Sr2Ca2Mg [I4/mmm] / hybrid DFT (HSE06) / density of states within about 0.2 eV of the Fermi level 0.885 states/eV per atom
Pt2Al, thin (100)-oriented layer, thickness of about 11 Å, with substitution of the outermost Pt by Pd / DFT-PBEsol / density of states within about 0.2 eV of the Fermi level 0.366 states/eV per atom
ScHfAg [Pnma] / OFR2 / density of states within about 0.4 eV of the Fermi level 1.046 states/eV per atom
RhSn4 [I41/acd], (001) surface, 5.8 Å film / DFT (r2SCAN) / density of states within about 0.2 eV of the Fermi level 0.507 states/eV per atom
CuInS2 (copper indium sulfide) [Pna21], (010) face, 3.9-Å-thick slab / hybrid DFT (HSE06) / calculated smallest direct gap 2.289 eV; vs expt.: bulk CuInS2 (tetragonal, I-42d): band gap 1.5 eV (direct)
LaRh2GaGe [I4mm], substitutional indium on the gallium site (In_Ga), 1/5 substitution / DFT-PBEsol / substitution energy 0.99 eV
(100)-oriented FeIr2 surface [C2/m], 9.3-Å-thick slab / hybrid DFT (HSE06) (remark: not the ground state) / magnetic moment 1.42 μB per atom
CaGa4O7 [C2/c] / r2SCAN+rVV10 (remark: doubtful: it includes the strain energy of another functional's geometry) / formation energy -2.36 eV per atom
Sr3RhIn3Sn2 [P31m], neutral indium-site vacancy (V_In), calculated in a cell of 27 atoms / rev-vdW-DF2 (remark: doubtful: the average over energy may be far from the value at the Fermi level itself, and can even change the other way) / density of states within about 0.4 eV of the Fermi level 0.571 states/eV per atom
Na4OI2 [I4/mmm], (100) surface, 6.9 Å film / MS-PBEl / electron affinity 1.94 eV
VNbCSn [P-3m1], neutral carbon-site vacancy (v_C) (next to 6 Nb), calculated in a cell of 32 atoms / r2SCAN+SOC / density of states within about 0.4 eV of the Fermi level 0.591 states/eV per atom
VSn3SSe7 [Cm] / rVV10 / lattice constant a 13.55 Å / lattice constant b 3.797 Å / lattice constant c 13.50 Å / density 5.412 g/cm³ / mean distance to the nearest neighbour 2.634 Å / β of the conventional cell 118.8 °
(001)-oriented ScBiO3 surface [Pnma], 11.1-Å-thick slab / hybrid DFT (HSE06) / calculated band gap 3.24 eV
(100)-oriented Zr4CoPt surface [I422], 9.7-Å-thick slab / DFT (r2SCAN) / mean distance to the nearest neighbour 2.614 Å / distance between the film's outermost nuclei 8.438 Å / shortest distance between two atoms 2.451 Å
CsCl-type VRu, substitutional germanium on the vanadium site (Ge_V), 25% Ge-doped / LDA (VWN) / density of states within about 0.4 eV of the Fermi level 1.446 states/eV per atom / spin polarisation near the Fermi level 7.40 % / net spin moment of the cell 0.503 μB / largest spin moment on one atom 0.155 μB
Ta2W3Mo2 [C2/m], Ti substituting for Ta, 1 in 8 / vdW-DF3-opt1 (remark: doubtful: it includes the strain energy of another functional's geometry) / substitution energy 0.08 eV